Calculated properties

Compound & Case & Functional & Remark & E$_⊥$ in the film (normal to the film plane, negative if opposing P) [MV/cm] \\
\hline
a shorted capacitor of wurtzite Al0.67Sc0.33N (0001) between Ti-ended TiN(111) electrodes & 8 cation planes thick, ordered alloy with zigzag chains of the rarer cation, rock-salt TiN strained to fit the film, single domain, with 1/3 O added for each outermost cation at its top interface, polarized away from the top interface & RPBE on r2SCAN+rVV10 geometries & not checked against measurements; the electrode is strained by up to 5.6%; an interface reacted; sensitive to spin; carriers spilled into the film in r2SCAN+rVV10, so barriers and fields reflect a pinned band edge, not the interface & 10.9 \\